[MACE-MPA-0 (machine-learned potential)] MgIn₂GeO₆ (P6̄m2, hexagonal): E_form = -1.84 eV/atom